DFT results

## orthorhombic Be8HfTa3 in Fmmm, No. 69
DFT-r2SCAN results
formation energy: -0.22 eV/atom

## trigonal Ag3AlGa2S6 in P31c, No. 159
DFT-r2SCAN results
formation energy: -0.61 eV/atom

## monoclinic HgPbZnCdS4 in Cm, No. 8
DFT-HSE06 results
formation energy: -0.52 eV/atom

## tetragonal LaNi2O4 in I4_1/a, No. 88
vdW-DF results
remark: doubtful: it includes the strain energy of another functional's geometry
formation energy: -1.96 eV/atom

## HfMoS3Te in P3m1
DFT (LDA) results
remark: doubtful: it includes the strain energy of another functional's geometry
formation energy: -0.91 eV/atom

## MgZnLa2In2 in Immm
SOGGA results
formation energy: -0.34 eV/atom

## tetragonal AgCuZnGeTe4 in I-4, No. 82
SevenNet-0 (machine-learned potential) results
formation energy: -0.22 eV/atom

## tetragonal MgLi2SnS4 in I-42m, No. 121
DFT-HSE06 results
remark: doubtful: it includes the strain energy of another functional's geometry
formation energy: -1.15 eV/atom

## C7H3F2Bi in P21/m
SevenNet-l3i5+D3(BJ) (machine-learned potential) results
formation energy: -0.07 eV/atom

## tetragonal Ti2MoGa2 in P4/mbm, No. 127
vdW-DF3-opt1 results
formation energy: -0.38 eV/atom

## BaSrZn2Sn2 in P-3m1
DFT-r2SCAN results
formation energy: -0.63 eV/atom

## orthorhombic VS3 in Cmcm, No. 63
DFT-r2SCAN results
remark: not the ground state; doubtful: it includes the strain energy of another functional's geometry
formation energy: -0.70 eV/atom